When the band of the torsion of CH3 bonded to three Ru (one mode per cell) at the reacting site after the step NMe2* → NMe* + CH3* (earlier: NMe2 is adsorbed alone) on bare Ru(0001) (1.0 nm² cell) is calculated with r2SCAN+rVV10 (remark: such values missed their lab check in r2SCAN+rVV10; the product may have lower forms), the ω_harm is 489 1/cm and the harmonic frequency with H replaced by D is 348 1/cm.

When an In atom (bonded to 5 O; 3.52 Å from the defect) at an O vacancy holding one H (charge +1; as H on metal; the missing O was bonded to 3 In; nearest metals In at 2.0 Å, In at 2.5 Å, In at 3.2 Å, In at 3.3 Å and Ga at 3.5 Å) in amorphous phase of In-Ga-Zn-O with 3:2:1 cation stoichiometry is calculated with r²SCAN (remark: not checked against measurements; a learned potential made the glass; without the cell's charged background, about 0.2 eV higher per unit of positive charge; with the core hole its sign may differ), the In 1s binding energy shift in the initial-state approximation, relative to the In mean in the pristine film is 0.10 eV and the change in the atom's initial-state In 1s binding energy on introducing the defect is 0.15 eV.

When the reaction PH3(g) → PH2* + H* (dissociative adsorption) at two neighbouring top atoms (bare Si and bare Si) on 4H-SiC(0001) with H on all other sites (0.98 nm² cell) is calculated with transition-state theory on RPBE//r2SCAN+rVV10 (remark: r2SCAN+rVV10 missed its lab check on barriers; a spin crossing wasn't calculated), the log10 k_ads→TS (k in s⁻¹) at 1100 °C is 12.5.

We ran r2SCAN on HSE06 geometries on Fe substituting for Ga neighboring Li substituting for Ga (Fe_{Ga}–Li_{Ga}) in beta-gallia (charge +1, spin 3, on the Ga site with 4 O at a mean 1.84 Å and the Ga site with 6 O at a mean 2.00 Å, about C1 symmetry, nucleus: Li with 4 O at 1.85 to 1.96 Å, part of the defect, 3.32 Å from the atom with the most spin) and found that its ⁷Li isotropic hyperfine coupling constant is -0.59 MHz, its dipolar HFCC A_dip of ⁷Li (A∥ = A_iso + 2A_dip) is 0.49 MHz, its ⁷Li quadrupole coupling constant (QCC) is 0.17 MHz and its Voronoi atomic spin population ρ is -0.003 electrons.

We ran r2SCAN with a full core hole on the mean spectrum of 8 random O atoms in amorphous In-Ga-Zn oxide (In:Ga:Zn = 2:2:1) (defect-free, quenched sample 8, 1 eV broadening, energy scale calibrated to ZnO's measured peak) (remark: not checked against measurements; a learned potential made the glass) and found that its O K-edge absorption cross section at the 1st of 2 peaks is 0.92 Mb and its O K-edge XAS intensity at the top of peak 2 of 2 (as a cross section) is 0.91 Mb.

When the band of the rock of CH3 bonded to N (mixed with the antisymmetric N-C stretch of CH3 bonded to N; the 3rd highest in wavenumber of 3 such; 5 modes per cell) at the reacting site after the step SiMe2(NMe2)2 → SiMe2(NMe2)* + NMe2* on clean (1̄11) surface of HfO₂ in the monoclinic phase (1.3 nm² cell) is calculated with r2SCAN+rVV10 (remark: such values missed their lab check in r2SCAN+rVV10; the product may have lower forms), the harmonic freq. (intensity-weighted avg.) is 1121 1/cm and the harmonic frequency with H replaced by D is 908 1/cm.

When the band of the O-H stretch of OH bonded to Si (one mode per cell) at the reacting site after the step O-HfI3* + H2O → O-HfI2(OH)* + HI (earlier: HfI4 binds at O-H and loses I as HI) on α-cristobalite SiO₂(101) with a single-silanol density of 4.9 nm⁻² (1.6 nm² cell) is calculated with r2SCAN+rVV10 (remark: not checked against measurements; the product may have lower forms), the infrared band strength per cell for out-of-plane polarisation is 5.2 km/mol.

When cleavage on the (10-11) plane of MoSi2 in P6222 (C40 structure, a cut that shares one atomic plane's atoms between the two sides, with Si outermost on both sides) is calculated with RPBE on rescaled r2SCAN geometries (remark: not checked against measurements; may be of another magnetic state; treated as a metal, though r2SCAN gives it a small gap; this cut was chosen for its relaxed work, and a flat one may break fewer bonds), the ideal work of separation W_sep to create two unrelaxed surfaces is 4.17 J/m^2 and the maximum traction under rigid separation (estimated at the r2SCAN peak-traction opening) is 32.4 GPa.